(0001)-oriented α-Al₂O₃ with its surface hydroxylated to 15.3 bridging OH per nm², C atom (in C3H7AlO; bonded to H, O and 2 C) of the adsorbed product of the step O-H* + O-AlMe(OiPr)* → (O)2Al(OiPr)* + CH4 (earlier: AlMe2(OiPr) monomer binds at O-H and loses Me as CH4), at a coverage of 0.73/nm²
functional: HSE06 ΔSCF on r2SCAN+rVV10 geometries
remark: not checked against measurements; the product may have lower forms
C 1s binding energy shift relative to C bonded to H, O and 2 C in gas-phase AlMe2(OiPr): -1.16 eV

α-cristobalite SiO₂(101) with 4.9 Q³ silanols/nm², C atom (in C2H2; bonded to H and C, and to Si of the surface) of reacted C2H2 (turned into C2H3O (with OH from the slab, on Si)), at a coverage of 0.61/nm²
functional: HSE06 ΔSCF on r2SCAN+rVV10 geometries
remark: not checked against measurements; other products may be lower
shift in carbon 1s binding energy from that of carbon bonded to hydrogen and carbon in C₂H₂ vapor: -1.77 eV

adsorbate-free Cu (111) facet, C atom (in CH3; bonded to 3 H, and to 3 Cu of the surface; one of 2 alike) of reacted InMe3 (split into CH3In (on Cu) and 2 × CH3 (on Cu)), at a coverage of 1.14/nm²
functional: PBEsol ΔSCF on r2SCAN+rVV10 geometries
remark: not checked against measurements; other products may be lower
chemical shift ΔEb of the C 1s core level, vacuum-referenced by adding the adsorbate-free surface's work function, relative to C bound to 3 H and In in an isolated In(CH3)3 molecule: -0.70 eV

(2×1)-reconstructed Si(100) surface with each dimer atom capped by one H, C atom (in C9H24HfN3; bonded to 2 H, N and C; one of 3 alike) of the adsorbed product of the step Si-H* + Hf(NEtMe)4 → Si-Hf(NEtMe)3* + HNEtMe, at a coverage of 0.85/nm²
functional: PBEsol ΔSCF on r2SCAN+rVV10 geometries
remark: not checked against measurements; the product may have lower forms
C 1s XPS peak shift in binding energy, referenced to C with bonds to 2 H, N and C in Hf(NEtMe)4 vapour: -0.05 eV

Mo(110) surface with a 1/2 ML (2×1) oxygen overlayer in threefold sites, C atom (bonded to 3 H and N; C-N 1.45 Å) of intact adsorbed HfCp(NMe2)3, at a coverage of 0.89/nm²
functional: RPBE ΔSCF on r2SCAN+rVV10 geometries
remark: not checked against measurements; at best metastable, as a reacted form is lower; the hole is probably overscreened in this small cell
ΔBE(C 1s) vs. C bonded to 3 H and N in HfCp(NMe2)3(g) (adsorbate-free surface work function added): -0.47 eV

bare TiN(100), C atom (in C6H18HfN3; bonded to 3 H and N; one of 6 alike) of the adsorbed product of the step Hf(NMe2)4 → Hf(NMe2)3* + NMe2*, coverage 0.86 per nm²
functional: r2SCAN ΔSCF on r2SCAN+rVV10 geometries
remark: not checked against measurements; the program warned about the relaxation's electronic state; the product may have lower forms; the hole is probably overscreened in this small cell
chemical shift of the carbon 1s binding energy relative to C with 3 H and one N as neighbours in TDMAH vapour, with the surface's pre-adsorption work function added: -1.56 eV
final-state (screening) part of the C 1s shift (relative to C bonded to 3 H and N in gaseous Hf(NMe2)4, after adding the adsorbate-free surface's work function): -2.04 eV

bare monoclinic-phase HfO₂ (1̄11) substrate, C atom (in C5HF6O2; bonded to 3 F and C; C-F 1.32 to 1.38 Å, C-C 1.53 Å) of reacted hexafluoroacetylacetone (enol) (split into C5HF6O2 (on Hf) and H (on O)), at a coverage of 0.76/nm²
functional: r2SCAN ΔSCF on r2SCAN+rVV10 geometries
remark: not checked against measurements; other products may be lower; less sure, as electrons probably drifted into a level that the hole pulls down
ΔEB(C 1s) relative to the free Hhfac molecule's C bonded to 3 F and C (non-H neighbours at 1.34, 1.34, 1.34 and 1.52 Å): -0.96 eV
final-state (screening) part of the C 1s shift (relative to C bonded to 3 F and C in gaseous Hhfac, 1.34, 1.34, 1.34 and 1.52 Å from its heavy neighbours): -1.34 eV

bare W(110), C atom (in C2H5S; bonded to 3 H and C) of the adsorbed product of the step EtSH → SEt* + H* (EtSH dissociates at a bond to H), coverage 0.88 per nm²
functional: r2SCAN ΔSCF on r2SCAN+rVV10 geometries
remark: not checked against measurements; the product may have lower forms
core-level C 1s binding-energy shift (relative to C bonded to 3 H and C in gaseous EtSH, after adding the adsorbate-free surface's work function): -0.93 eV
initial-state part of the C 1s shift (relative to C bonded to 3 H and C in gaseous EtSH, after adding the adsorbate-free surface's work function): 1.07 eV
final-state (screening) part of the C 1s shift (relative to C bonded to 3 H and C in gaseous EtSH, after adding the adsorbate-free surface's work function): -2.00 eV

adsorbate-free Ru (0001) facet, C atom (bonded to 3 H and C) of intact adsorbed EtCOOH, at a coverage of 0.99/nm²
functional: RPBE ΔSCF on r2SCAN+rVV10 geometries
remark: not checked against measurements; the hole is probably overscreened in this small cell
binding-energy shift of the C 1s photoelectron peak, vacuum-referenced by adding the adsorbate-free surface's work function, relative to C attached to 3 H and one C in gas-phase propanoic acid: -0.48 eV

β-Ga2O3 in C2/m, C on O's site next to interstitial Ga, charge +3, on the Ga site with 4 O at 1.84 to 1.87 Å and the O site with 3 Ga at 1.84 to 1.94 Å, atom: C with 1 O at 1.56 Å and 3 Ga at 1.91 to 2.01 Å, part of the defect
functional: r2SCAN ΔSCF
remark: such values missed their lab check; less sure, as charge may have moved towards the hole
C 1s core-level shift with respect to the carbon interstitial in the +4 charge state: -7.29 eV
final-state relaxation contribution to the C 1s BE shift (reference: C interstitial at charge +4): -1.00 eV

(0001)-oriented β-Si₃N₄ with surface concentrations of 6.0 × 10¹⁴ NH₂/cm² and 6.0 × 10¹⁴ NH/cm², C atom (in C3H7Cl2Si; bonded to 2 H and 2 C) of the adsorbed product of the step N-H* + Si(nPr)Cl3 → N-Si(nPr)Cl2* + HCl, at a coverage of 0.67/nm²
functional: PBEsol ΔSCF on r2SCAN+rVV10 geometries
remark: not checked against measurements; the product may have lower forms
core-level C 1s binding-energy shift (relative to C bonded to 2 H and 2 C in gaseous Si(nPr)Cl3): -1.95 eV

clean surface of InGaZnO₄ in the amorphous phase, C atom (in CH3; bonded to 3 H, and to Ga of the surface) of the adsorbed product of the step AlMe2* → AlMe* + Me* (earlier: AlMe3 monomer dissociates at its bond to Me), at a coverage of 0.86/nm²
functional: PBEsol ΔSCF on r2SCAN+rVV10 geometries
remark: not checked against measurements; one small patch, and a learned potential made the glass; the product may have lower forms
C 1s core-electron binding energy shift (ΔCEBE) relative to C attached to 3 H and Al in an isolated Al(CH3)3 molecule: 0.15 eV

clean (001)-oriented C54 TiSi₂ surface, C atom (in C4F5; bonded to 2 C, and to Ti of the surface) of reacted octafluorocyclobutane (split into F (on Ti), C4F5 (on Ti) and 2 × F (on Si and Ti)), at a coverage of 0.64/nm²
functional: RPBE ΔSCF on r2SCAN+rVV10 geometries
remark: not checked against measurements; the thin slab distorts; the surface is metastable, as it has a lower form; other products may be lower
core-level C 1s binding-energy shift (relative to C bonded to 2 F and 2 C in gaseous C4F8, after adding the adsorbate-free surface's work function): -9.74 eV

fluorinated wurtzite ZnO(10-10), with 11.9 F per nm², C atom (in CHO2; bonded to H and 2 O) of reacted HCOOH (split into CHO2 (on Zn) and H (on O)), at a coverage of 0.75/nm²
functional: HSE06 ΔSCF on r2SCAN+rVV10 geometries
remark: not checked against measurements; the surface is metastable, as it has a lower form; other products may be lower; less sure, as electrons probably drifted into a level that the hole pulls down
ΔBE(C 1s) vs. C bonded to H and 2 O in HCOOH(g): -0.31 eV

bare NiAl(110) surface, C atom (bonded to 3 H and C; one of 3 alike) of intact adsorbed GaEt3, at a coverage of 1.08/nm²
functional: RPBE ΔSCF on r2SCAN+rVV10 geometries
remark: not checked against measurements; at best metastable, as a reacted form is lower
C 1s core-electron binding energy shift (ΔCEBE) from C bonded to 3 H and C in an isolated GaEt3 molecule, with the adsorbate-free slab's work function added: -1.35 eV

adsorbate-free Ir (111) facet, C atom (bonded to 3 H and C) of intact adsorbed BuSH, at a coverage of 0.98/nm²
functional: PBEsol ΔSCF on r2SCAN+rVV10 geometries
remark: not checked against measurements
core-level C 1s binding-energy shift (relative to C bonded to 3 H and C in gaseous BuSH, after adding the adsorbate-free surface's work function): -0.89 eV

hydrogen-passivated Si₀.₅Ge₀.₅(100)-2×1 surface (one H on each dimer atom), C atom (in C2H2F3O2; bonded to 3 F and C) of reacted CF3COOH (turned into C2H2F3O2 (with H from the slab, on Si)), at a coverage of 0.82/nm²
functional: r2SCAN ΔSCF on r2SCAN+rVV10 geometries
remark: not checked against measurements; one random arrangement of the alloy; other products may be lower
C 1s core-level shift (CLS) from the line of C with bonds to 3 F and to C in gas-phase CF₃COOH: -2.08 eV
initial-state C 1s CLS vs. C with 3 F and one C as nearest neighbors in CF₃COOH vapor: -0.66 eV
C 1s BE shift due to final-state effects (ref. C bound to 3 F and C in CF₃COOH vapour): -1.42 eV

adsorbate-free Rh (111) facet, C atom (bonded to N and 2 C, and to Rh of the surface; one of 2 alike) of intact adsorbed benzotriazole, at a coverage of 1.01/nm²
functional: r2SCAN ΔSCF on r2SCAN+rVV10 geometries
remark: not checked against measurements
core-level C 1s binding-energy shift (relative to C bonded to N and 2 C in gaseous benzotriazole, 1.38, 1.40 and 1.41 Å from its heavy neighbours, after adding the adsorbate-free surface's work function): -0.70 eV
initial-state part of the C 1s shift (relative to C bonded to N and 2 C in gaseous benzotriazole, 1.38, 1.40 and 1.41 Å from its heavy neighbours, after adding the adsorbate-free surface's work function): 2.15 eV
final-state (screening) part of the C 1s shift (relative to C bonded to N and 2 C in gaseous benzotriazole, 1.38, 1.40 and 1.41 Å from its heavy neighbours, after adding the adsorbate-free surface's work function): -2.85 eV

HfZrO4 in Pc, C on O's site next to a vacancy of O, polar orthorhombic phase, Hf and Zr in alternate (001) planes, charge -2, on the O site with 2 Hf at 2.13 to 2.25 Å and 2 Zr at 2.13 to 2.26 Å and the O site with 2 Hf at 2.12 to 2.24 Å and 2 Zr at 2.15 to 2.26 Å, atom: C with 2 Zr at 2.09 to 2.10 Å, 2 Hf at 2.12 to 2.19 Å and 2 O at 2.65 to 2.70 Å, part of the defect
functional: r2SCAN ΔSCF
remark: such values missed their lab check
C 1s binding energy minus that of carbon substituting for oxygen in charge state -2: 0.10 eV
initial-state contribution to the C 1s core-level shift relative to substitutional C on the O site in charge state -2: 0.15 eV
C 1s XPS shift due to final-state effects (referenced to carbon substituting for oxygen in the -2 charge state): -0.05 eV

clean NiSi(010) slab (Miller indices referred to the Pnma cell with b shortest), C atom (bonded to O and Mo; one of 4 alike) of intact adsorbed Mo(CO)6, at a coverage of 0.89/nm²
functional: PBEsol ΔSCF on r2SCAN+rVV10 geometries
remark: not checked against measurements; the thin slab distorts; the surface is metastable, as it has a lower form; at best metastable, as a reacted form is lower; a bond of the surface opens
chemical shift ΔEb of the C 1s photoelectron line after adding the work function of the surface without adsorbates, taking C attached to O and Mo in gas-phase Mo hexacarbonyl as zero: -2.49 eV

SiO₂ on the polar planes of SiC (4H polytype, model 3), C atom (bonded to 1 F at 1.43 Å and 3 Si at 1.88 to 1.90 Å; bonded to the added F; 0.8 Å into the 4H-SiC from the interface at the C face (000-1) of 4H-SiC) at a C dangling bond (backed by three Si) with added F (charge -2; 0.1 Å into the 4H-SiC from the interface at the C face (000-1) of 4H-SiC) in a stack
functional: r2SCAN ΔSCF on HSE06 geometries
remark: atoms' shifts narrowly missed their lab check; one small model of the interface
ΔEB(C 1s) relative to the mean EB inside the 4H-SiC without the defect: 1.10 eV

bare cubic TaN(100), distorted, C atom (in CHO2; bonded to H and 2 O) of reacted HCOOH (split into CHO2 (on Ta) and H (on N)), coverage 0.65 per nm²
functional: PBEsol ΔSCF on r2SCAN+rVV10 geometries
remark: not checked against measurements; the thin slab distorts; the surface is metastable, as it has a lower form; the slab is probably too thin, so it may be 0.4 eV off; other products may be lower
shift in carbon 1s binding energy, after addition of the substrate's work function before adsorption, from that of carbon bonded to H and 2 O in HCOOH vapour: -4.66 eV